Simulation summary

PBEsol predicts that Cu_5 on hydroxylated monoclinic HfO$_{2}$($\bar{1}$11), terminal OH density 2.3 nm⁻², bridging OH density 2.3 nm⁻² (lowest form found, unreacted with the surface) (remark: the same calculation in r2SCAN+rVV10 missed its lab check; the flat form isn't level) has a binding energy per atom against isolated adatoms (positive if bound) of 1.23 eV and an energy to detach one atom as an isolated adatom of 0.99 eV.

r2SCAN+rVV10 gives Sb_2 cluster on the clean NiAl(110) surface (lowest form found, unreacted with the surface) (remark: this method missed its lab check) a binding energy per atom against isolated adatoms (positive if bound) of 0.04 eV, an energy to detach one atom as an isolated adatom of 0.07 eV and a binding energy per atom against free atoms (positive if bound) of 3.76 eV.

HSE06+D3(BJ)//r2SCAN+rVV10 predicts that Re_4 cluster on the clean MgO(100) surface (lowest form found, unreacted with the surface) (remark: the same calculation in r2SCAN+rVV10 missed its lab check; the program warned about an electronic state) has a binding energy per atom against isolated adatoms (positive if bound) of 2.54 eV, a binding energy per atom against free atoms (positive if bound) of 3.59 eV and an energy to split into adsorbed clusters of 2 and 2 atoms of 4.08 eV.

rev-vdW-DF2 predicts that Sb_2/ML-MoSe$_{2}$ (ML = monolayer) (lowest form found, unreacted with the surface) (remark: the same calculation in r2SCAN+rVV10 missed its lab check; a cluster changed between flat and heaped in this method) has a binding energy per atom against isolated adatoms (positive if bound) of 1.52 eV, an energy to detach one atom as an isolated adatom of 3.04 eV and a binding energy per atom against free atoms (positive if bound) of 1.85 eV.